Simulation summary

When a C atom (bonded to H, C and 2 Co, and to 3 Mo of the surface) of intact adsorbed dicobalt hexacarbonyl tert-butylacetylene on bare Mo(110) (coverage 0.65 per nm²) is calculated with r²SCAN on r²SCAN+rVV10 geometries (remark: partly dissociated, with a bond stretched by over 18%), the ground-state Bader charge of C is -0.79 e, the final-state partial charge on C from Bader analysis, including the charge of the core hole is -1.32 e and the ΔN_Bader of the adsorbate (core-hole state minus ground state, overestimates charge transfer) is 0.96.
When a C atom (in C5H5O3Ru; bonded to H, 2 C and Ru; one of 3 alike) of the adsorbed product of the step O-Ru(C5H5)* + O3 → O-Ru(C5H5O3)* (earlier: RuCp2 binds at O-H and loses Cp as CpH) on low-cristobalite SiO2 (101) facet terminated by single silanols at 4.9/nm² (coverage 0.61 per nm²) is calculated with r²SCAN on r²SCAN+rVV10 geometries (remark: the product may have lower forms), the ground-state Bader charge of C is -0.14 e, the final-state partial charge on C from Bader analysis, including the charge of the core hole is -1.14 e, the ΔN_Bader of the adsorbate (core-hole state minus ground state, overestimates charge transfer) is 0.21 and the initial-state ΔBE(C 1s) range across like atoms (max − min) is 0.30 eV.
We ran r²SCAN on r²SCAN+rVV10 geometries on a C atom (in C6H17N2Si; bonded to 2 H and Si, and to Si of the surface) of reacted SiMe2(NMe2)2 (split into C6H17N2Si (on N and Si) and H (on N)) on clean β-Si3N4(0001) surface (coverage 0.67 per nm²) (remark: the surface is metastable, as it has a lower form; other products may be lower) and found that its ground-state Bader charge of C is -1.29 e, its final-state partial charge on C from Bader analysis, including the charge of the core hole is -1.62 e and its ΔN_Bader of the adsorbate (core-hole state minus ground state, overestimates charge transfer) is 0.29.
We ran DFT-r2SCAN on carbon substituting for nitrogen adjacent to sulfur substituting for nitrogen in wurtzite aluminum nitride [P6_3mc] (charge 0, atom: C with 4 Al at 1.87 to 1.89 Å, part of the defect) and found that its ground-state Bader charge of C is -2.93 e.